First-principles data

According to r2SCAN, a free-standing (100) slab, 0.5 nm thick, of Nb (Im3̄m, #229) (number of atomic layers N = 3) has a g(EF), electronic density of states per atom at the Fermi level of 0.967 states/(eV atom).
At the LAK on r²SCAN geometries level, an In atom (neighbours O at 2.07, 2.14, 2.20, 2.21 and 2.27 Å; H at 1.83 Å; nearest metal In at 3.04 Å; 1.83 Å from the defect) at an O vacancy holding two H (charge 0; as two H on metals; the missing O was bonded to 3 In; nearest metals In at 1.9 Å, In at 2.1 Å, In at 2.1 Å, In at 3.7 Å and In at 3.7 Å) in amorphous In-Ga oxide (In:Ga = 3:1) (remark: such values missed their lab check, which had only other elements; a learned potential made the glass) shows a ¹¹⁵In nuclear quadrupole coupling constant (C_Q) of -213 MHz and an electric-field-gradient (EFG) asymmetry η of 0.58.
According to r²SCAN (VASP), Ga substituting for Al at the (111) coherent twin boundary in Al (Fm3̄m, #225) (remark: not checked against measurements) has a segregation energy at the site closest to the fault plane (negative = bound) of -0.036 eV.
According to transition-state theory on rev-vdW-DF2//r²SCAN+rVV10 (no better than guessing on published processes), the initial uptake of tetrakis(ethylmethylamido)hafnium after the inhibitor pyridine (100 Pa; a layer with a one-molecule gap in each cell wherever it stays) on bare Cu(111) versus amorphous SiO2 with 4.1 OH per nm² (precursor at 10 Pa) (remark: this method missed its lab check on sticking probabilities; first steps on ideal surfaces, not a film's selectivity; one patch of a glass that a learned potential made; the slab has a lower form; this approach missed its lab check on selectivity; uptake on Cu(111) is rough; uptake on SiO2 may be too high) has a log10 of the uptake selectivity for Cu(111) over SiO₂ (ratio of rates) at 150 °C of 0.0, a log10 of the uptake selectivity for Cu(111) over SiO₂ (ratio of rates) at 250 °C of -0.4 and a log10 of the uptake selectivity for Cu(111) over SiO₂ (ratio of rates) at 350 °C of -1.5.
According to PBEsol, interfacial B at coincident W(001)/TiN(001) (Γ = 1/0.80 atoms/nm², 8:9 interface supercell, twisted by 45°, TiN lattice strained -0.2% and -0.2%) (remark: not checked against measurements; an idealized interface, with no sites tried inside the TiN) has a solute trapping energy at the most stable trap site relative to an interstitial site in bulk W, negative if trapped of -4.18 eV.
At the r²SCAN+rVV10 level, the reaction C3H9OSi* + H2O → C3H10OSi + OH* at a full inhibitor layer of (dimethylamino)trimethylsilane (bound by SiMe3(NMe2) + H* → SiC3H9* + C2H7N; 3.4 per nm²) on amorphous TiO₂ surface bearing 4.1 OH groups per nm² (1.46 nm² of surface per supercell) (remark: this method missed its lab check on layers' densities and losses; one patch of a glass that a learned potential made) shows a ΔE‡ (from the adsorbed state) of 0.72 eV, a ΔE‡ relative to the separated reactants of 0.25 eV, a final-state energy with products adsorbed, relative to reactants at infinite separation of 0.15 eV, an energy of the separated products relative to the separated reactants of 0.64 eV and a product desorption energy of 0.48 eV.
At the r2SCAN level, an O atom (bonded to 1 In, 1 Ga and 1 Zn; 3.83 Å from the defect) at an O vacancy (charge +2; the missing O was bonded to 2 Ga and 1 Zn; nearest metals Ga at 2.3 Å, Zn at 2.4 Å, Ga at 2.4 Å, Ga at 3.1 Å and In at 3.5 Å) in InGaZnO₄ in the amorphous state (remark: not checked against measurements; a learned potential made the glass; without the cell's charged background, about 0.2 eV higher per unit of positive charge; with the core hole its sign may differ) shows an initial-state contribution to the O 1s binding energy shift from the average over O atoms in the defect-free film of 0.11 eV and an initial-state O 1s core-level binding energy shift relative to the same atom in the defect-free structure of 0.29 eV.
According to r2SCAN, a silicon atom occupying an oxygen lattice site in ZrHfO₄ (Cmmm, #65) (Wyckoff site 4g with 1 Hf and 2 Zr neighbors at an average distance of 2.10 Å) (remark: the spin is unsure) has a no. of unpaired electrons for defect charge +6 of 0.0, a no. of unpaired electrons for defect charge +4 of 0.0, a no. of unpaired electrons for defect charge 0 of 0.0, a no. of unpaired electrons for defect charge -2 of 0.0, a no. of unpaired electrons for defect charge -3 of 1 and an on-site magnetic moment of Si in the -3 charge state, integrated over the PAW sphere of -0.02 μB.
According to r2SCAN, an O atom (bonded to 1 In and 3 Zn; 2.81 Å from the defect) at interstitial H (charge -1; as H on metal; nearest metals Zn at 1.7 Å, Zn at 1.7 Å, Zn at 1.8 Å, In at 2.9 Å and Zn at 3.3 Å) in amorphous In-Ga-Zn oxide (In:Ga:Zn = 5:1:6) (remark: such values missed their lab check; a learned potential made the glass; usually not the lowest form at this charge; includes a lasting rearrangement of the glass) has a C_Q(¹⁷O) of -3.62 MHz and an electric-field-gradient (EFG) asymmetry η of 0.46.
At the r²SCAN+rVV10 level, 1L-WS₂ on 1L-MoS₂ (antiparallel, AbA BaB) (stacking notation starts at the bottom, capitals mark anions, common in-plane lattice imposed on the layers) (remark: not checked against measurements) shows an interlayer distance between facing atomic planes of 3.130 angstrom, a potential step ΔV (upper minus lower vacuum) of 30.9 mV, an interlayer shear phonon frequency with the layers treated as rigid of 19.3 cm⁻¹, a rigid-layer breathing mode frequency of 34.2 cm⁻¹ and a net electron gain of the top layer from the bottom layer of -0.92 ×10¹² cm⁻².
At the PBE0-D3(BJ) on r²SCAN+rVV10 geometries level, the reaction Si-N + HF → Si-F + H-N of one molecule with one Si-N bond in Si₄O₅N₂ in the amorphous state (one site picked for a low product, d(Si–N) = 1.84 Å, CN(attacked Si) = 3 O + 1 N, CN(leaving N) = 3 Si, ∠Si–N–Si = 110° and 142° to this bond) (remark: not checked against measurements; a learned potential made the glass) shows a pre-reactive complex energy relative to the separated reactants (free molecule and empty glass) of -0.02 eV.
According to r²SCAN+rVV10, a cubic ZrO₂ (111) slab model (space group P4̄3m, 5 cation layers, no substrate) (at -3% biaxial strain, bare, held to its symmetry) (remark: not checked against measurements; keeps its phase only while its symmetry is held; the k-mesh can miss a band edge) has an E_vac − E_CBM(bulk) at the positive polar face of 2.72 eV and an Eea relative to the bulk conduction-band edge (negatively polarised face) of 3.22 eV.
According to HSE06, Sr-doped polar orthorhombic Hf₀.₅Zr₀.₅O₂ (Pca2₁) with Sr on 3.12% of cation sites and charge-compensating vacancies on 1.56% of O sites (zero external stress, one Zr₁₆Hf₁₅SrO₆₃ SQS supercell, one domain, index 1 for the long axis and 3 for the polar axis, pointing along P relative to fluorite) (remark: not checked against measurements) has a d33 piezoelectric coefficient of -1.5 pm/V, a d31 piezoelectric coefficient of -3.7 pm/V, a d32 piezoelectric coefficient of -2.5 pm/V, a d15 piezoelectric coefficient of -4.0 pm/V, a d24 piezoelectric coefficient of 5.7 pm/V and a d33,f piezo coefficient of a clamped thin film (c-axis direction) of -3.28 pm/V.
According to ωB97M(2)//ωB97M-V, the gas-phase reaction TaHI4 → TaI3 + HI (remark: not checked against measurements; the saddle lies below the separated products; the products need a change of spin) has a ΔH‡_298K for a single step of 236.9 kJ mol⁻¹.
According to HISS, O vacancy in the vicinity of the a-SiO₂/a-Al₂O₃ interface (at a depth of 5.2 Å in amorphous Al₂O₃ from interface 1, 4-fold coordinated by Al) (remark: one site in one model; includes a wider rearrangement of the stack; not converged with the cell's size; the same calculation in HSE06 missed its lab check) has an effective correlation energy U (negative for negative-U behavior), charge state 0 of 1.68 eV.
According to transition-state theory on rev-vdW-DF2//r²SCAN+rVV10, RuO4 adsorbed on a full inhibitor layer of butyl(dimethylamino)dimethylsilane (bound by SiMe2(nBu)(NMe2) + H* → SiC6H15* + C2H7N; 0.7 per nm²) on methylated amorphous SiO₂ with 2.8 × 10¹⁴ Si-CH₃/cm² and 1.4 × 10¹⁴ OH/cm² (SiOCH model) (1.45 nm² surface unit cell, gas-phase pressure of 10 Pa) (remark: not checked against measurements; one patch of a glass that a learned potential made; the slab may have a lower form; with estimated vibrations) has a log10 of the equilibrium fractional coverage by the intact molecule at 250 °C, ignoring reactions of -8.9.